crystal, system, functional, distance between the vanadium and nitrogen atoms [Å], center-to-ligand V-I separation [Å], smallest I–V–I valence angle [°], largest I–V–I bond angle [°], smallest iodine–vanadium–nitrogen angle [°], largest ∠I–V–N [°]
gaseous V(NtBu)I3⁻, "doublet, anion of: (tert-butylimido)triiodovanadium", ωB97X-D3(BJ), 1.601, 2.611, 106, 121, 100, 111